Task: estimate the GGA-PBEsol result for the (0 0 1) facet of CoNiGeSi (P2_1/m) (17.6 Å thick).
Answer: γ_surf 1.95 J/m2

Task: estimate the GGA-PBE result for Pb substituting for In in Sc3In2N5 (C2/m) (1 in 6) (remark: doubtful).
Answer: net spin magnetic moment per cell 0.251 μ_B and maximum local spin moment 0.033 μ_B

Q: What does r²SCAN give for NbP (I4_1md)?
A: The ΔE_f is -1.10 eV/atom.

Task: estimate the DFT-LDA result for the (11-20) facet of LiFeSSe (P3m1) (3.5 Å thick) (remark: doubtful).
Answer: γ_surf 0.31 J/m2

Task: estimate the PET-OMAD-S (machine-learned potential) result for the (1 1 0) facet of Mo (Im-3m) (6.7 Å thick).
Answer: γ_surf 3.07 J/m2
In the lab, Mo (Im-3m) shows a mean surface energy of 1.96 J/m² (solid-vapor, at the melting point).

Q: What does DFT-LDA give for a sheet of Al8Te2Se3S3 (Cm) (2 layers) (remark: doubtful)?
A: The VBM depth below vacuum is 5.42 eV.

Q: What does r²SCAN give for Co2Ni2AlIn3 (I4mm) (remark: doubtful: it includes the strain energy of another functional's geometry)?
A: The ΔE_f is -0.09 eV/atom.

Task: estimate the r²SCAN+D3(BJ) result for Mo3S4SeTe (Cm).
Answer: theoretical max. energy gap near E_F 0.935 eV and theoretical HOMO-LUMO energy gap ΔE_HL 0.935 eV

Q: What does GGA-PBE give for germanium at the aluminum position in GaAlNP (R3m) (site fraction 1/7)?
A: The lattice parameter a is 3.522 Å, the c-axis lattice parameter is 17.87 Å, the average distance from the dopant site to its 3 nearest neighbors is 2.496 Å and the volume change per atom is 2.164 %.

Q: What does PET-OMAD-S (machine-learned potential) give for ScAl4GaN6 (Cm)?
A: The speed of sound (shear waves, polycrystal) is 6.011 km/s and the Debye temperature Θ_D from the average sound velocity is 951.3 K.

Q: What does GGA-PBEsol give for the (001) surface of Al (Fm-3m) (10.0 Å film)?
A: The γ_surf is 1.10 J/m2.
In the lab, Al (Fm-3m) shows a mean surface energy of 1.14 J/m² (in ultra high vacuum or helium).

Q: What does GGA-PBEsol give for FeCo4 (C2/m)?
A: The magnetic moment is 1.78 μB/atom.
In experiments on Fe0.2Co0.8 (alloy), the saturation moment per atom is 1.95 μB.

Q: What does LAK give for Ga2AlN2P (Cm) (remark: doubtful: it includes the strain energy of another functional's geometry)?
A: The ΔE_f is -0.57 eV/atom.

Q: What does GGA-PBEsol give for the (010) surface of W3Mo2 (Fmmm) (6.7 Å film)?
A: The average DOS within approximately ±0.2 eV of the Fermi level is 0.877 states/eV per atom.

Q: What does HSE06@PBE give for the (1 1 0) facet of Si3C2Ge (C222_1) (13.7 Å thick)?
A: The electron affinity χ is 3.86 eV.

Task: estimate the DFT-LDA result for the (11-20) surface of γ-MoC (P-6m2) (5.8 Å film).
Answer: average DOS within approximately ±0.2 eV of the Fermi level 0.568 states/eV per atom

Task: estimate the r²SCAN result for zinc at the aluminum position in Ti6InAlC2 (P4/mmm) (site fraction 1/4).
Answer: average DOS within approximately ±0.4 eV of the Fermi level 0.629 states/eV per atom

Q: What does MACE-MPA-0 (machine-learned potential) give for the (11-20) facet of CdSnP2 (R3m) (8.5 Å thick)?
A: The γ_surf is 0.40 J/m2.

Q: What does GGA-PBEsol give for the (0 0 1) facet of orthorhombic FeTe2 (11.5 Å thick) (remark: doubtful)?
A: The avg. NN distance r_NN is 2.445 Å, the height difference between the highest and lowest nuclei in the film is 9.662 Å and the minimum interatomic distance is 2.376 Å.

Task: estimate the GGA-PBE result for the (1 1 0) facet of full-Heusler Co2MnSi (5.9 Å thick) (remark: doubtful: it includes the strain energy of another functional's geometry).
Answer: γ_surf 2.15 J/m2

Task: estimate the DFT-LDA result for Br substituting for Se (site 3 of 4) in Hf3TiSe8 (P2/m) (1 in 16) (remark: doubtful: it includes the strain energy of another functional's geometry).
Answer: substitutional energy -0.62 eV

Q: What does GGA-PBEsol give for CuAu-ordered AlInAs2 (P-4m2)?
A: The cell volume per atom is 25.4 Å³/atom.

Q: What does GGA-PBEsol give for the (001) surface of RuAs (Pnma) (9.5 Å film)?
A: The γ_surf is 1.67 J/m2.

Task: estimate the HSE06@PBE result for the (1 1 0) facet of GeSiC2 (I-42d) (H-terminated 6.4 Å slab).
Answer: theoretical smallest valence-to-conduction band gap at the same k-point 3.510 eV